Calculated properties

## PbTiCl$_3$I$_3$, freestanding sheet, under an in-plane biaxial strain of +1.6%
PET-MAD-S 1.6 (machine-learned potential) results
strain energy per atom: 1.211 meV per atom
average in-plane stress (tensile positive): 0.194 N/m

## Cs$_2$TiCl$_6$ [Fm$\bar{3}$m], sheared by +1.5% between the [110] and [001] axes
PET-OMat-S+D3(BJ) (machine-learned potential) results
strain energy per atom: 0.147 meV per atom
shear stress τ: 0.105 GPa

## InGaNSb [Pmc21], -1% uniaxial strain along [001]
PET-OMAD-S (machine-learned potential) results
strain energy per atom: 0.719 meV per atom
uniaxial stress (tension positive): -1.088 GPa

## GeSi$_7$ [P$\bar{4}$3m], -3.6% (001) biaxial strain
PET-MAD-S 1.6 (machine-learned potential) results
strain energy per atom: 25.45 meV per atom
avg. in-plane stress (+ = tension): -5.817 GPa

## TiSe [Pnma], uniaxial strain ∥ [100]: +2.4%
SevenNet-0 (machine-learned potential) results
strain energy per atom: 2.079 meV per atom
uniaxial stress (tension positive): 1.677 GPa

## SnGeSi6 [R3m], +1.2% biaxial strain in the (0001) plane
PBE results
strain energy per atom: 3.447 meV per atom
avg. in-plane stress (+ = tension): 2.043 GPa

## ScSbSe$_2$Te, freestanding sheet, under an in-plane biaxial strain of +0.5%
PBE results
strain energy per atom: 0.288 meV per atom
average in-plane stress (tensile positive): 0.432 N/m

## Pb3SnSeTe3 [P4/mmm], -0.5% uniaxial strain along [110]
LDA results
strain energy per atom: 0.343 meV per atom
uniaxial stress (tension positive): -0.730 GPa

## chalcopyrite CuGaSe$_2$, +3% (001) biaxial strain
r2SCAN+D3(BJ) results
strain energy per atom: 9.774 meV per atom
avg. in-plane stress (+ = tension): 2.361 GPa

## ZrSnSSe$_3$, freestanding sheet, ε$_{xx}$ = +3.6%, other strain components zero, x ∥ shortest lattice vector
PBE results
strain energy per atom: 8.773 meV per atom
σ$_{2D}$ (uniaxial, tensile positive): 1.660 N/m

## α-WO$_3$ [P4/nmm], -1.6% (001) biaxial strain
LDA results
strain energy per atom: 11.26 meV per atom
avg. in-plane stress (+ = tension): -7.635 GPa

## In$_7$Ga [Cmmm], uniaxial strain ∥ [100]: -0.75%
PET-OMat-S (machine-learned potential) results
strain energy per atom: 0.069 meV per atom
uniaxial stress (tension positive): -0.113 GPa